| Compound | System | Functional | Remark | Result |
|---|---|---|---|---|
| the reaction RuO4* → RuO3* + O* on Ru(0001) precovered with 5.9 CO per nm² | 1.02 nm² cell | r2SCAN+rVV10//rev-vdW-DF2 | the same calculation in rev-vdW-DF2 missed its lab check on clean surfaces' barriers; an adsorbed state may be short-lived; it may split as it lands | Ea from the adsorbed reactant 0.04 eV |
| 4H-SiC | C–O complex (C_Si–O_C), 4H polytype, charge +1, spin 1/2, on the hexagonal site of C and the quasi-cubic site of Si, about Cs symmetry, nucleus: Si with 4 C at 1.87 to 1.93 Å, 3.04 Å from the atom with the most spin, mean of 2 alike | r2SCAN on HSE06 geometries | the isotropic part lacks core polarization | isotropic ²⁹Si hyperfine parameter A_iso -17.3 MHz; anisotropic HF interaction constant b for ²⁹Si (defined by A∥ = a + 2b) -2.29 MHz |